Simulation summary

| Crystal | Symmetry | Functional | Atomic volume [Å^3/atom] |
|---|---|---|---|
| cubic LiZrRhSi | F-43m | MACE-MPA-0+D3(BJ) (machine-learned potential) | 14.2 |
| hexagonal CaCuAs | P-6m2 | PET-OMAD-S (machine-learned potential) | 19.7 |